Computed values

BaZnPF (P4/nmm, #129) | r²SCAN | size of the Zn NMR quadrupolar coupling CQ 0.098 MHz | position of the highest-frequency peak in the zinc NQR spectrum 0.030 MHz | phosphorus electric field gradient (Vzz) -1.42 ×10²¹ V/m² | quadrupole asymmetry parameter for phosphorus 0.00 | fluorine electric field gradient (Vzz) 1.24 ×10²¹ V/m² | quadrupole asymmetry parameter for fluorine 0.00
TiS2I2 (C2/m, #12) | r2SCAN+rVV10 | size of the I NMR quadrupolar coupling CQ 502 MHz | position of the highest-frequency peak in the iodine NQR spectrum 138 MHz
BiMo2F11 (Ibam, #72) | r2SCAN+U | size of the Mo NMR quadrupolar coupling CQ 7.01 MHz | position of the highest-frequency peak in the molybdenum NQR spectrum 1.93 MHz
Cs3MoReO8 (R3m, #160) | r²SCAN | size of the Re NMR quadrupolar coupling CQ 32.3 MHz | position of the highest-frequency peak in the rhenium NQR spectrum 9.70 MHz
LaScCu2 (R-3m) | r²SCAN | size of the Sc NMR quadrupolar coupling CQ 42.4 MHz | position of the highest-frequency peak in the scandium NQR spectrum 9.09 MHz | copper electric field gradient (Vzz) 3.77 ×10²¹ V/m² | quadrupole asymmetry parameter for copper 0.00 | size of the Cu NMR quadrupolar coupling CQ 20.0 MHz | position of the highest-frequency peak in the copper NQR spectrum 10.0 MHz
BaCu(PO4)Cl (P2_12_12_1, #19) | r2SCAN+U | size of the Cu NMR quadrupolar coupling CQ 94.6 MHz | position of the highest-frequency peak in the copper NQR spectrum 47.4 MHz | phosphorus electric field gradient (Vzz) -1.16 ×10²¹ V/m² | quadrupole asymmetry parameter for phosphorus 0.51 | chlorine electric field gradient (Vzz) -4.58 ×10²¹ V/m² | quadrupole asymmetry parameter for chlorine 0.91
TaCoZn2 (P4mm, #99) | r²SCAN | size of the Co NMR quadrupolar coupling CQ 4.74 MHz | position of the highest-frequency peak in the cobalt NQR spectrum 1.02 MHz
BiIn2TeO8 (Cmmm, #65) | r²SCAN | size of the In NMR quadrupolar coupling CQ 122 MHz | position of the highest-frequency peak in the indium NQR spectrum 20.3 MHz | tellurium electric field gradient (Vzz) 3.01 ×10²¹ V/m² | quadrupole asymmetry parameter for tellurium 0.04
Ni5CuZn3 (P-62m) | r²SCAN | size of the Zn NMR quadrupolar coupling CQ 3.82 MHz | position of the highest-frequency peak in the zinc NQR spectrum 1.07 MHz
ScMgZrCu (P4mm) | r²SCAN | size of the Mg NMR quadrupolar coupling CQ 3.49 MHz | position of the highest-frequency peak in the magnesium NQR spectrum 1.05 MHz | zirconium electric field gradient (Vzz) -1.80 ×10²¹ V/m² | quadrupole asymmetry parameter for zirconium 0.00 | size of the Zr NMR quadrupolar coupling CQ 7.65 MHz | position of the highest-frequency peak in the zirconium NQR spectrum 2.29 MHz
NaAuGeTe3 (P2_1/m, #11) | r2SCAN+rVV10 | size of the Ge NMR quadrupolar coupling CQ 22.8 MHz | position of the highest-frequency peak in the germanium NQR spectrum 3.70 MHz
LaMg2 (P6/mmm, #191) | r²SCAN | size of the Mg NMR quadrupolar coupling CQ 3.51 MHz | position of the highest-frequency peak in the magnesium NQR spectrum 1.05 MHz
NbMnNi6 (P4/mmm, #123) | r²SCAN | size of the Mn NMR quadrupolar coupling CQ 1.40 MHz | position of the highest-frequency peak in the manganese NQR spectrum 0.420 MHz
Ru(NH3)4(HSO3)2 (P2_1/c, #14) | r2SCAN+rVV10 | size of the S NMR quadrupolar coupling CQ 26.3 MHz | position of the highest-frequency peak in the sulfur NQR spectrum 13.6 MHz
NaZnUN3 (P2_1/m, #11) | r²SCAN | size of the Zn NMR quadrupolar coupling CQ 37.8 MHz | position of the highest-frequency peak in the zinc NQR spectrum 11.2 MHz | uranium electric field gradient (Vzz) 69.3 ×10²¹ V/m² | quadrupole asymmetry parameter for uranium 0.55
NaCuTiSe3 (P2_1/m, #11) | r²SCAN | size of the Cu NMR quadrupolar coupling CQ 6.86 MHz | position of the highest-frequency peak in the copper NQR spectrum 3.47 MHz | titanium electric field gradient (Vzz) -2.00 ×10²¹ V/m² | quadrupole asymmetry parameter for titanium 0.32 | size of the Ti NMR quadrupolar coupling CQ 11.9 MHz | position of the highest-frequency peak in the titanium NQR spectrum 2.53 MHz